Computed values

crystal	symmetry	case	functional	remark	result	expt.
cubic FeBaO3	-	+1% (001) biaxial strain, out-of-plane dimension fixed	MACE-MPA-0 (machine-learned potential)	-	energy relative to the unstrained structure 2.311 meV per atom; mean in-plane stress σ∥ (positive = tensile) 2.754 GPa	-
Ge3Si2C	Cm	+4.5% shear strain between [001] and [010]	PET-OMAD-S (machine-learned potential)	-	shear stress σs 1.831 GPa	-
B1 CaS	-	+1.5% (001) biaxial strain, out-of-plane dimension fixed	PBE0	-	theoretical band gap 4.22 eV	unstrained CaS (Fm-3m): band gap = 4.4 eV
AlIn2N3	P-3m1	under uniaxial strain of -1.2% in the [11-20] direction	PBEsol	-	me* 0.14 m₀	-
La3Y3TaNbSe14	P1	-	revTPSS	-	theoretical band gap 0.70 eV	-
Pt3FePd4	I4/mmm	-	EAM (force field)	-	lowest zone-center optical phonon frequency (negative if imaginary) 71.12 cm^-1	-
GaAlAs2	Cm	Cm configuration, 56% heteroatomic pairs	PBEsol+D3(BJ)	doubtful: it includes the strain energy of another functional's geometry	enthalpy of formation -0.32 eV per atom	-
NbSSe	-	sheet	PBEsol	without LO-TO splitting	top zone-centre optical mode 373 cm^-1	-
B2PN	-	nanosheet, -1.5% equibiaxial in-plane strain	PBEsol	-	lowest zone-center optical phonon frequency (negative if imaginary) 32.31 cm^-1	-
AlGaYN3	Cm	under uniaxial strain of +3% in the [100] direction	PBE	without LO-TO splitting	top zone-centre optical mode 672 cm^-1	-
cubic CaRuO3	Pm-3m	-	PBE	-	bulk modulus 165 GPa	-
InBi	R-3m	-	PBE	doubtful	average vF 11.65 10⁵ m/s	-
Bi3SbTe6	-	sheet, +2.4% biaxial strain in its plane	PET-OMat-S (machine-learned potential)	-	energy relative to the unstrained structure 7.355 meV per atom; mean in-plane 2D stress (positive = tensile) 1.403 N/m	-
NiPdPtFe	Pmmm	biaxially strained by -2.4% in the (100) plane	PBEsol	-	net magnetization 1.13 μB/atom	-
TiMoC	P3m1	-	SevenNet-l3i5 (machine-learned potential)	-	G_Hill 82.66 GPa; VRH-averaged elastic modulus E 218.5 GPa; elastic constant C11 310.3 GPa; elastic constant C12 108.4 GPa; elastic constant C13 167.9 GPa; elastic constant C33 352.3 GPa	-
Zr2Sr2Sb3Cl3	Amm2	-	PET-OMat-S (machine-learned potential)	-	average volume per atom 31.1 Å3/atom	-